Computed values

Crystal, Symmetry, Case, Functional, Remark, Result, expt.
Ca2FeAl2Si3O12(OH), P21/m, -, r2SCAN+U, -, energy of formation -3.0 eV per atom, "formation enthalpy = -3.0434 eV/atom (epidote, 298 K, ordered)"
hexagonal TiNiGe, P6_3mc, -, r²SCAN, -, shear modulus 91 GPa; Young's modulus 229 GPa, -
monoclinic HfMo2O5, C2/m, -, r²SCAN, -, volume 13 Å³ per atom, -
AlVO(BO3), Pnma, -, "r2SCAN+DMFT at 600 K, paramagnetic", -, largest instantaneous local moment along one axis by DMFT 3.01 μB; paramagnet's largest lasting local moment along one axis by DMFT 2.94 μB; gap of the paramagnet by DMFT 3.4 eV, -
YZr2NbO8, Fmm2, -, r²SCAN, -, volume 12 Å³ per atom, -
cubic PrPtSn, F-43m, -, r²SCAN, 4f moments left out, net moment 0.2 μB per atom, -
Mn3Co4Ge6, Cmm2, -, r²SCAN, -, calculated band gap 0.0 eV, -
monoclinic ZnTiSb2O6, P2/c, -, r2SCAN+rVV10, -, net moment 0.0 μB per atom, -
CsOs3W2O14, R-3m, -, r2SCAN+U, the magnetic order is undecided, net moment 0.0 μB per atom, -
triclinic Li13Mn17O40, P-1, -, r2SCAN+U, not an altermagnet, spin polarisation of a current along its best direction 0.00 %; largest altermagnetic splitting 0.00 eV; mean altermagnetic splitting 0.000 eV, -
orthorhombic ordered Hg0.5Zn0.5F2, Cmc2_1, -, DD-r2SCANH with spin-orbit coupling, -, calculated band gap 5.7 eV, -
triclinic BiAlSe2F4, P1, -, r2SCAN+rVV10, -, density 5.27 g/cm³; energy above competing phases 81 meV/atom; cohesive energy 4.31 eV/atom, -
tetragonal V3O4, I4_1md, -, r2SCAN+U, -, net moment 0.0 μB per atom, -
cubic CaNiPd6, Fm-3m, -, r²SCAN, -, bulk modulus 140 GPa, -
monoclinic FeO (ferrous oxide), P2_1/c, -, r2SCAN+U, -, shear modulus 29 GPa; Young's modulus 80 GPa, "FeO (wüstite, Fm-3m): shear modulus = 47 GPa (298 K, polycrystalline average)"
monoclinic Zn2TiMoN4, Pc, -, r²SCAN, -, net moment 0.0 μB per atom, -
hexagonal Zn3HfO5, P6_3/mmc, -, r²SCAN, -, density 7.06 g/cm³; energy above competing phases 210 meV/atom; cohesive energy 4.92 eV/atom, -
CuGeO3, P21/c, -, r2SCAN+U, -, net moment 0.0 μB per atom, -
Mn4SiB2, C2/m, -, r²SCAN, -, volume 10 Å³ per atom, -
tetragonal SrGa2Se4 (strontium selenogallate), I422, -, r2SCAN+rVV10, -, net moment 0.0 μB per atom, -
Cs2SrSnI6, P21/c, -, r2SCAN+rVV10, -, density 4.54 g/cm³; energy above competing phases 11 meV/atom; cohesive energy 3.05 eV/atom, -
Cr5PdGa6, Immm, (121) surface, r²SCAN, -, surface energy 1.3 J/m², -
rhombohedral CaMo3P, R-3m, -, r²SCAN, -, net moment 0.0 μB per atom, -
trigonal LiV2F6, P321, -, r2SCAN+U, -, largest atomic moment 2.17 μB; magnetisation 0.58 T; lead of parallel spins over the best other order 11 meV per magnetic atom, -
triclinic Ti2SiO6, P-1, -, r2SCAN+rVV10, -, calculated least direct gap 3.42 eV, -
hexagonal ThTcCo3, P-6m2, -, r²SCAN, -, energy of formation 0.2 eV per atom, -
orthorhombic TaFe4Si, Cmc2_1, -, r²SCAN, -, calculated band gap 0.0 eV, -
orthorhombic Sr3VO6(111) slab, Cmc2_1, -, r²SCAN, may be polar, surface energy 0.6 J/m², -
LiBiSe2, P3m1, -, r2SCAN+rVV10, -, volume 26 Å³ per atom, -
monoclinic InSi3N5, P2_1, -, r²SCAN, -, volume 12 Å³ per atom, -
monoclinic Pt3P2, Cm, no spin, r²SCAN, -, energy of formation -0.5 eV per atom, -
TiMo4Mn3, R-3m, -, r²SCAN, -, energy of formation 0.1 eV per atom, -